Simulation summary

- Bi₂B₃Br₃ in I4/mcm, (001)-oriented surface: r²SCAN+rVV10 γ_surf 0.18 J m⁻²
- calcium niobium oxide Ca₄Nb₂O₉ in P2₁/c, (110)-oriented surface: r²SCAN γ_surf 1.09 J m⁻²
- Al3As5O12 in R3, (01-12) surface: r²SCAN (remark: perhaps lowered by a distortion) γ_surf 0.51 J m⁻²
- hafnium mercury carbide Hf₃Hg₄C₂ in P-3m1, (0001)-oriented surface: r²SCAN γ_surf 0.41 J m⁻²
- Ac2O2Te in I4/mmm, (001) surface: r²SCAN+rVV10 γ_surf 0.86 J m⁻²
- Ca₄Al₆O₁₂(O₂) in R3m, (10-10)-oriented surface: r²SCAN γ_surf 1.43 J m⁻²
- gadolinium oxide GdO in R-3m, (01-12)-oriented surface: r²SCAN+rVV10 γ_surf 0.92 J m⁻²
- Rh-Pd-Zn-In compound Rh₂Pd₂ZnIn₃ in Pn-3m, (111)-oriented surface: r²SCAN+rVV10 γ_surf 1.48 J m⁻²
- titanium iron osmium silicide TiFeOsSi in F-43m, (311)-oriented surface, spin polarization neglected: r²SCAN (remark: may be polar) γ_surf 3.30 J m⁻²
- Ti₃GeO₈ in P-4m2, (112)-oriented surface: r²SCAN γ_surf 0.98 J m⁻²
- magnesium vanadium boride Mg₂VB₄ in R-3m, (0001)-oriented surface: r²SCAN γ_surf 1.02 J m⁻²
- Ba2GaTaO6 in Fm-3m, (211) surface: r²SCAN γ_surf 1.25 J m⁻²
- Mo3N in Amm2, (111) surface: r²SCAN γ_surf 2.79 J m⁻²
- CoScCrO4 in P4122, (110) surface: r²SCAN γ_surf 1.49 J m⁻²
- strontium zinc aluminum silicide Sr₄Zn₃Al₃Si₁₇ in R3c, (01-12)-oriented surface: r²SCAN γ_surf 0.87 J m⁻²
- Hf-Ta compound HfTa₃ in Fm-3m, (110)-oriented surface: r²SCAN+rVV10 γ_surf 2.55 J m⁻²
- Sr₃Zr₂O₅S₂ in Cmc2₁, (100)-oriented surface: r²SCAN γ_surf 0.32 J m⁻²
- molybdenum boride MoB₂ in R-3m, (11-23)-oriented surface: r²SCAN γ_surf 2.96 J m⁻²
- α-Ga₂O₃, (10-17)-oriented surface: r²SCAN+rVV10 γ_surf 1.75 J m⁻²
- silver vanadium fluoride AgV₂F₇ in P-1, (100)-oriented surface: r²SCAN γ_surf 0.56 J m⁻²
- Ca₃Al₂Hf₂SiO₁₂ in I4₁/acd, (110)-oriented surface: r²SCAN γ_surf 1.73 J m⁻²
- La-Ru-Ga compound La₆RuGa₂ in P-62m, (11-21)-oriented surface: r²SCAN γ_surf 0.82 J m⁻²
- aluminum tungsten oxide AlWO₄ in P2₁/c, (102)-oriented surface: r²SCAN+U γ_surf 1.50 J m⁻²
- indium oxide In₂O₃ in R-3, (11-23)-oriented surface: r²SCAN γ_surf 1.27 J m⁻²
- Sr6P3N in R-3, (11-23) surface: r²SCAN+rVV10 γ_surf 0.73 J m⁻²
- Sc2GaTe in P63/mmc, (10-11) surface: r²SCAN γ_surf 1.03 J m⁻²
- La6Ni2Bi in Immm, (010) surface, no spin: r²SCAN γ_surf 0.75 J m⁻²
- potassium tin oxide K₂Sn₂O₃ in Pnma, (100)-oriented surface: r²SCAN γ_surf 0.13 J m⁻²
- SmRu2Ge2 in I4/mmm, (001) surface: r²SCAN γ_surf 1.27 J m⁻²
- Li2Ga2GeS6 in Fdd2, (110) surface: r²SCAN γ_surf 0.64 J m⁻²
- monoclinic BaBiO₃ in C2/m, (31-1)-oriented surface: r²SCAN (remark: perhaps lowered by a distortion) γ_surf 0.63 J m⁻²
- lead hafnium zirconium oxide PbHf₄Zr₃O₁₆ in P1, (010)-oriented surface: r²SCAN (remark: may be polar) γ_surf 1.43 J m⁻²